First-principles data

Al3Co2Ru (110) surface [#123], 4.1 Å film by r2SCAN (remark: doubtful) -> magnetic moment per atom 0.53 Bohr magnetons per atom
VMg2O4 [#227], Li-for-vanadium substitution, 12.5% Li by r2SCAN -> lattice parameter a 8.359 Å, doped-site bond distance d_avg, averaged over the 4 nearest neighbours 2.076 Å, volumetric strain based on volume per atom 1.147 %
TaZr5Ge4 [#83], In-for-Ge substitution, 1 in 12 by PBEsol -> N(E) within ~0.4 eV of E_F 0.645 states/eV per atom
CuDySb2 [#129] by HSE06 -> magnetic moment per atom 1.17 Bohr magnetons per atom
ZnTa4C2P [#187], B-for-C substitution, 1 in 8 by PET-OMAD-S (machine-learned potential) -> substitution energy E_sub 0.05 eV
InKCl3 [#148], Pb-for-In substitution (site 2 of 2), 25% Pb by LDA (remark: doubtful: the moment doesn't fit the electron count, so bands are partly filled on this k-mesh) -> theoretical widest gap in the density of states around E_F 1.045 eV, theoretical energy gap between occupied and unoccupied states 0.000 eV
CdO [I4/mcm], (101) surface, 8.0 Å film by r²SCAN+rVV10 (remark: doubtful: it includes the strain energy of another functional's geometry) -> surface energy σ 0.93 J/m2; vs experiment: CdO (Fm-3m): mean surface energy = 0.5 J/m² (rough surface enthalpy from heat of dissolution of powder, heat of solution calorimetry)
ordered Ga0.4Al0.6N [#44], Ge-for-Ga substitution, 1 in 10 by LDA (remark: doubtful: it includes the strain energy of another functional's geometry) -> substitution energy E_sub 2.21 eV